{"compound": "titanite-type CaSi2O5(10-1) surface", "system": "outermost layer a half-occupied layer of SiO2, subsurface O, from the bulk band edges", "method": "r²SCAN", "ionization energy [eV]": 7.02}
{"compound": "Sr6YSc(BO3)6", "space_group": "R-3", "system": "(10-11) surface, ending in half a plane of ScO2 over O, from the bulk band edges", "method": "HSE", "ionization energy [eV]": 7.74}
{"compound": "ordered GeSe0.75S0.25(100) surface", "space_group": "Pmn2_1", "system": "outermost layer Ge2SeS, subsurface Ge2Se2, from the bulk band edges", "method": "r²SCAN", "ionization energy [eV]": 4.57}
{"compound": "Cs2ReO3Cl3(101) surface", "space_group": "Pnma", "system": "outermost layer 2 Cl, subsurface CsCl, from the bulk band edges", "method": "HSE", "ionization energy [eV]": 7.50}